Calculated properties

At the rev-vdW-DF2+U level, chlorine replacing selenium (Cl_Se) in tetragonal UOSe (P4/nmm) (25% Cl) (remark: doubtful) shows a density of states within about 0.4 eV of the Fermi level of 0.279 states/eV per atom and a spin polarisation near the Fermi level of 84.02 %.
According to DFT-PBEsol, the neutral calcium vacancy (V_Ca) (next to 2 Al, 6 Ca and 6 Mg) in monoclinic Ca6Mg5Al (C2/m) (24-atom cell) has a density of states within about 0.4 eV of the Fermi level of 0.773 states/eV per atom.
According to PET-OMat-S (machine-learned potential), the tetragonal Cs2CaCl2I2 (100) surface (I4/mmm) (10.8 Å film) has a surface energy of 0.2 J/m2.
At the DFT-PBEsol level, the trigonal Ca3Mg4Y2 (0001) surface (P-3m1) (10.2 Å film) shows a calculated band gap of 0.0 eV.